formula  system  functional  remark  result
the reaction CH3CH2OH* → CH3CH2O* + H* on Ru(0001) precovered with 1.9 (Cp) per nm²  1.59 nm² cell  harmonic transition-state theory on optB88-vdW//rev-vdW-DF2  the same calculation in rev-vdW-DF2 missed its lab check on clean surfaces' barriers  log10 of the forward rate constant in s⁻¹ at 200 °C 9.0; log10 of the forward rate constant in s⁻¹ at 300 °C 9.7; log10 of the forward rate constant in s⁻¹ at 400 °C 10.2; log10 of the reverse reaction rate per site in s⁻¹ at unit coverages and 300 °C 3.3
*CH3C(CH2)CH3 → *CH3C(CH)CH3 + *H over Mo(110)  -  harmonic transition-state theory on rev-vdW-DF2  this method missed its lab check on barriers  log10 of the forward rate constant in s⁻¹ at 200 °C 9.0; log10 of the forward rate constant in s⁻¹ at 300 °C 9.8; log10 of the forward rate constant in s⁻¹ at 400 °C 10.3; log10 of the reverse reaction rate per site in s⁻¹ at unit coverages and 300 °C 5.3; log₁₀ of the surface reaction probability per collision from the gas phase at 300 °C 0.0